InTaO$_4$ (I4$_1$md), point defect Ta$_{In}^{0}$, cell size N$_{atoms}$ = 24 by SCAN (remark: doubtful: the moment doesn't fit the electron count, so bands are partly filled on this k-mesh) → net spin magnetic moment per cell 1.596 μ_B, maximum site-projected spin moment 0.705 μ_B